Simulation summary

diamond cubic Si (space group Fd-3m), Au on Si's site next to interstitial F, charge -1, spin 1/2, about Cs symmetry, nucleus: Si with 3 Si at 2.32 to 2.36 Å and 1 Au at 2.43 Å, with the most spin
functional: DD-PBE0 on HSE06 geometries
remark: sensitive to the k-mesh; the isotropic part lacks core polarization
isotropic ²⁹Si hyperfine coupling a: -164 MHz
axial ²⁹Si hyperfine coupling b (A∥ = a + 2b): -28.7 MHz